SiO2, recoiling Si atom, α-quartz structure, bonded to 4 O, 180-atom cell at 0 K, kicked along [-0.41 0.18 0.24 -1], 51° from pointing at a bonded neighbour, on a line that passes 1.2 Å from the O atom 1.1 Å ahead, one trajectory after a recoil of 32.6 eV
functional: r2SCAN molecular dynamics
time of maximum potential energy: 45.0 fs
distance between the recoiling atom and its original site at the time of maximum PE: 3.47 Å
O–O distance of closest approach in the simulation cell: 2.13 Å
shortest O-Si interatomic distance in the supercell during the trajectory: 1.34 Å
Si–Si distance of closest approach in the simulation cell: 2.32 Å